Calculated properties

| Crystal | Symmetry | Case | Method | Remark | Result | observed |
|---|---|---|---|---|---|---|
| KBaO(OH) | Cmcm | - | r2SCAN+rVV10 | - | volume 17 Å³ per atom | - |
| HfTaRu2 | Fm-3m | - | DFT-r2SCAN | the magnetic order is undecided | largest atomic moment 0.20 μB; magnetisation 0.06 T; size of the spin polarisation at Fermi level 41 %; lead of parallel spins over the best other order 0.0 meV per magnetic atom | - |
| ZnIn15O24 | R-3 | - | DFT-HSE06 | - | computed least direct gap 0.64 eV | - |
| NaFe(CO3)(SeO3) | R3 | (0001) slab | r2SCAN+U | may be polar | surface energy 0.4 J/m² | - |
| (11-20)-oriented Tl4ZrTe4 surface | R-3 | - | r2SCAN+rVV10 | - | ionization potential 4.2 eV | - |
| W5O12F6 | P1 | - | DFT-HSE06 | - | computed band gap 4.0 eV | - |
| Rb2Mg2SbAs | P4mm | - | DFT-r2SCAN | - | volume 31 Å³ per atom | - |
| PbGe4O10 | Pnnm | - | r2SCAN+rVV10 | - | density 7.27 g/cm³; energy above competing phases 29 meV/atom; cohesive energy 4.89 eV/atom | - |
| Cs2Sb2TeSe3 | P-1 | - | r2SCAN+rVV10 | - | bulk modulus 17 GPa | - |
| delafossite AgRhO2 | R-3m | - | DFT-HSE06 | - | energy of formation -0.7 eV per atom | - |
| Mg2GeTe4 | Pnma | neutral Ge vacancy, Ge-rich | r2SCAN+rVV10 | - | defect formation energy 1.9 eV | - |
| LaPd6ThS8 | Pm-3 | - | DFT-PBEsol | - | volume 19 Å³ per atom | - |
| PtAuSn2 | P-3m1 | - | RPBE | on (10−10) | potential of zero charge in RPBE -0.44 V; double layer's capacitance in RPBE 17.9 μF/cm² | - |
| Sr2BeTiO5 | Imma | (010) surface | DFT-r2SCAN | - | surface energy 0.6 J/m² | - |
| Y4ON3 | P4/mmm | - | DFT-r2SCAN | - | shear modulus 122 GPa; Young's modulus 295 GPa | - |
| Cr2Mo3O12 | R-3 | - | r2SCAN+U | - | volume 17 Å³ per atom | - |
| MgAl2SnP4 | I-4 | - | derived from HSE06, and from the study of doping limits (r2SCAN, against HSE06's band edges) | - | span between the two doping limits 0.63 eV | - |
| TlInCl2 | P4mm | (110) surface | r2SCAN+rVV10 | perhaps lowered by a distortion | surface energy 0.3 J/m² | - |
| (010)-oriented CaY2Rh2GeSi2 surface | Cmcm | - | DFT-r2SCAN | - | surface energy 1.0 J/m² | - |
| GdYBi22As8Te24 | P1 | - | r2SCAN+rVV10 | - | density 7.60 g/cm³; energy above competing phases 89 meV/atom; cohesive energy 2.91 eV/atom | - |
| ZnTa2O6 | P42/mnm | - | DD-RSH-CAM with spin-orbit coupling | - | computed band gap 5.5 eV | ZnTa2O6 (Pbcn): band gap 4.36 eV |
| K3Li6BaMn2O8 | C2/c | neutral O vacancy, O-rich | r2SCAN+U | - | defect formation energy 4.9 eV | - |
| Ti3TaO3N | Amm2 | - | DFT-r2SCAN | - | net moment 0.0 μB per atom | - |
| (120)-oriented ordered CdSe0.25S0.75 surface | Pmn21 | - | r2SCAN+rVV10 | - | surface energy 0.5 J/m² | - |
| Pt13Te23 | P31m | - | r2SCAN+rVV10 | - | shear modulus 36 GPa; Young's modulus 91 GPa | - |
| (1-11)-oriented Cu2Mo4O13 surface | P-1 | - | DFT-r2SCAN | - | surface energy 0.5 J/m² | - |
| Pt3Se2S4 | P3m1 | - | r2SCAN+rVV10 | - | energy of formation -0.4 eV per atom | - |
| Zn2NiO4 | P4122 | - | DFT-r2SCAN | - | energy of formation -1.3 eV per atom | - |
| Ti3N4H | Cm | - | DFT-r2SCAN | - | density 4.46 g/cm³; cohesive energy 5.92 eV/atom; states at Fermi level 0.185 per eV per atom | - |
| Mg12Cd4Se15 | I-43m | - | DFT-r2SCAN | - | energy of formation -1.2 eV per atom | - |
| LaOSe | P21/c | - | DFT-HSE06 | - | energy of formation -2.7 eV per atom | - |
| (001)-oriented matlockite-type BiOCl surface | - | - | r2SCAN+rVV10 | - | semilocal ionisation energy 7.78 eV; semilocal electron affinity 4.80 eV | - |